DFT results

crystal  space group  case  method  remark  ratio to the clean film's ballistic conductance (along the same crystal direction)
NbAs  I41md  free-standing 0.69 nm thick (100) film, 4 atomic layers, with 2.4 O atoms/nm² adsorbed in an ordered layer on the top face, 300 K, current along [001]  PBEsol on rescaled r2SCAN geometries  not checked against measurements; a slightly lower magnetic state may exist; for the clean film: a slightly lower magnetic state may exist  0.628